Calculated properties

DFT (r2SCAN) run on YbPb3(111) surface (Pm-3m, no. 221), 8.3 Å film (remark: doubtful) finished: z_max − z_min of the slab's atomic positions = 5.714 angstrom, minimum distance between any two atoms = 3.300 angstrom
PET-OMat-S (machine-learned potential) run on TiTaWAl (F-43m, no. 216) finished: frequency of the lowest Γ-point optical mode (negative values denote imaginary frequencies) = 137.5 1/cm
SevenNet-0 (machine-learned potential) run on La3Ni7Cu2 (C2/m, no. 12) finished: G_H = 28.43 GPa, VRH Young's modulus = 78.60 GPa, C11 = 148.8 GPa, C12 = 93.36 GPa, C13 = 85.06 GPa, C33 = 180.6 GPa
PET-OMat-S (machine-learned potential) run on Co2PdNi2 (R-3m, no. 166) finished: atomic volume = 11.9 Å³ per atom
r2SCAN+D4 run on InAlAsSb (Pmn21), neutral In vacancy, 32-atom cell finished: computed largest eigenvalue gap in the neighborhood of the Fermi level = 0.768 eV, computed E_LUMO − E_HOMO = 0.000 eV
PET-MAD-S 1.6 (machine-learned potential) run on Pd5Al2(001) surface (C2/c, no. 15), 3.6 Å film finished: γ_surf = 1.71 J m-2
hybrid DFT (HSE06) run on La2Ir4CuGa3 (P-4m2, no. 115), neutral Ga-on-Ir antisite (GaIr) (site 1 of 3), 30-atom cell, from the pure elements (remark: doubtful: it includes the strain energy of another functional's geometry) finished: energy of formation = 0.97 eV
r2SCAN+SOC run on Li2PtAl(110) surface (F-43m, no. 216), 6.4 Å film finished: N(E) within ~0.2 eV of E_F = 0.375 states/eV per atom
DFT (r2SCAN) run on ScTaRuFe (F-43m, no. 216), W at the Ta position (WTa), 1 in 8 finished: substitution energy E_sub = 1.32 eV
DFT (r2SCAN) run on CoPt2(001) surface (I41/amd, no. 141), 22.9 Å film finished: γ_surf = 2.29 J m-2
DFT (r2SCAN) run on ScPd5In2 (I4/mmm, no. 139), neutral N interstitial (N_i), 32-atom cell finished: largest atomic shift in the host crystal = 0.187 angstrom
DFT (r2SCAN) run on Y5Ag(110) surface (P4/mmm, no. 123), 5.0 Å film finished: mean nearest-neighbour (NN) spacing = 3.147 angstrom, z_max − z_min of the slab's atomic positions = 2.407 angstrom, minimum distance between any two atoms = 2.942 angstrom
DFT-PBEsol run on La2Y2Ge2O(100) surface (I4/mmm, no. 139), 11.3 Å film finished: computed band gap = 0.00 eV
r2SCAN+D3(BJ)-ATM run on ScInN2 (C2/c, no. 15), neutral interstitial N (N_i), 32-atom cell finished: total spin moment m_s of the cell = 1 μ_B, highest spin magnetic moment among all atomic sites = 0.195 μ_B
r2SCAN+rVV10 run on BaNi2Ga2(100) surface (I4/mmm, no. 139), 10.4 Å film finished: computed band gap = 0.00 eV
hybrid DFT (HSE06) run on LaScC (Pmmn, no. 59), neutral C vacancy (VC), 36-atom cell, from the pure elements (remark: doubtful: it includes the strain energy of another functional's geometry) finished: energy of formation = 1.35 eV